Calculated properties

monoclinic cesium tetrabromothallate(III) [P21/c] by r²SCAN+rVV10 -> calculated density 4.95 g cm⁻³, E_hull (compound itself excluded from the hull) 8 meV atom⁻¹, cohesive energy Ec 2.63 eV atom⁻¹
RaAc11Sb4Te8 [Pmmm] by r²SCAN+rVV10 -> calculated density 7.63 g cm⁻³, E_hull (compound itself excluded from the hull) 17 meV atom⁻¹, cohesive energy Ec 4.85 eV atom⁻¹, density of states at the Fermi level 0.43 per eV per atom
La3SnC [Pm-3m] by r²SCAN+rVV10 -> calculated density 6.46 g cm⁻³, E_hull (compound itself excluded from the hull) -22 meV atom⁻¹, cohesive energy Ec 5.40 eV atom⁻¹, density of states at the Fermi level 0.48 per eV per atom
hexagonal CsTaW3Te2S6 [P63/mmc] by r²SCAN+rVV10 -> calculated density 6.53 g cm⁻³, E_hull (compound itself excluded from the hull) 10 meV atom⁻¹, cohesive energy Ec 5.34 eV atom⁻¹
tetragonal LiMg2AlF8 [P-421m] by r²SCAN -> calculated density 3.14 g cm⁻³, E_hull (compound itself excluded from the hull) 37 meV atom⁻¹, cohesive energy Ec 5.02 eV atom⁻¹
ZnBr2 [R-3m] by r²SCAN+rVV10 -> calculated density 4.99 g cm⁻³, E_hull (compound itself excluded from the hull) 41 meV atom⁻¹, cohesive energy Ec 2.52 eV atom⁻¹; vs experimental value: cohesive energy = 162.6 kcal/mol (CdCl2 type); ZnBr2 (I41/acd): density = 4.2 g/cm³ (298 K)
monoclinic Zn3Be4O7 [P21] by r²SCAN -> calculated density 4.72 g cm⁻³, E_hull (compound itself excluded from the hull) 32 meV atom⁻¹, cohesive energy Ec 5.19 eV atom⁻¹
orthorhombic Tl2CuVSe4 [Fddd] by r²SCAN+rVV10 -> calculated density 6.61 g cm⁻³, E_hull (compound itself excluded from the hull) 5 meV atom⁻¹, cohesive energy Ec 3.67 eV atom⁻¹